DFT results

formula & space group & case & method & remark & result \\
\hline
HfO2 & Pca21 & Ta on Hf's site next to interstitial H, in its lowest form at each charge & HSE06 & the pair may not be bound; not checked against measurements & charge-state transition level (0/2+) referenced to the VBM 3.76 eV; pressure coefficient of the (+2/0) transition level relative to the valence band maximum 0 meV/GPa; rate of change with pressure of E_C − E_T for the (+2/0) level 9 meV/GPa \\
bond-breaking step O3* → O2* + oxygen adatom on ruthenium (0001) with a preadsorbed CH2CHCHCH2 density of 2.0 nm⁻² & - & 1.02 nm² surface supercell & RPBE//rev-vdW-DF2 & no saddle, as the path falls straight to the products; a reactant or product has no intact minimum; further bonds break past the saddle & apparent activation energy along the proposed path, relative to the reactant in the gas phase -2.73 eV \\
Ta_Si substitutional defect at the (112) symmetric [1-10]-tilt grain boundary in C11b WSi2 & - & 1 solute atom per 0.82 nm² & r2SCAN & not checked against measurements & Δ(2γ_int) per solute atom in the Rice-Wang model, solute at its most stable site on either fracture surface (negative = embrittling) 0.41 eV; change in work of separation per unit area (solute at its most stable site on either fracture surface) 0.08 J/m^2; FS segregation energy of the solute from a substitutional site in bulk WSi2, minimum-energy site on either fracture surface (negative = bound) -1.98 eV \\
Ar at the Σ9 (221)[1-10] symmetric tilt grain boundary in bcc Mo & - & substituting on the most open Mo site, one solute atom per 0.89 nm² & r2SCAN & this method missed its lab check & energy change on moving the solute from a substitutional site in bulk Mo to the segregation site -2.85 eV \\
Mg on Hf's site in a stack of monoclinic HfO2(010) between TiN(001) electrodes with 7.5 more O per nm² & - & 3.1 Å from the electrode's outer plane at interface 1, in the monoclinic HfO2, at a site bonded to 7 O, 9.4×10¹³ per cm² & LAK & one site in one model & Bader electron transfer from the defect to the electrode -0.69; Bader partial charge of Mg 1.77 e \\
(2×1)-reconstructed Si0.5Ge0.5(100) surface with every dimer atom capped by a single Cl & - & one impact of a neutral 50 eV Ar atom, along the normal, straight-in line passing 1.58 Å from Cl (z = +1.9 Å) and 1.82 Å from Si (z = −2.5 Å), z from the top, slab at 0 K, when the projectile feels its largest force & r2SCAN+rVV10 on r2SCAN geometries & not checked against measurements; one trajectory, not a mean & system potential energy measured from that of the unperturbed target and the free projectile 27.78 eV \\
Si(111), with one Cl on each top Si atom & - & O atom (in H2O, which has no bond to the surface; bonded to 2 H) of reacted H2O2 (split into H2O (with no bond to the surface) and O (on Si)), coverage 0.87 per nm² & r2SCAN ΔSCF on r2SCAN+rVV10 geometries & other products may be lower & E_B(O 1s) (adsorbate-free surface E_vac = 0, calibrated to one experimental line) 537.96 eV \\
polar orthorhombic (Pca21) ZrO2 with Sn on 6.25% of the cation sites & - & clamped to the polar phase's (111) plane at 0% biaxial strain, in its own lowest orientation, one quasi-random Zr30Sn2O64 cell & r2SCAN & not checked against measurements & shortest pseudocubic lattice parameter 5.064 Å; pseudocubic lattice parameter b_pc, with a_pc ≤ b_pc ≤ c_pc 5.095 Å; longest pseudocubic lattice parameter 5.300 Å \\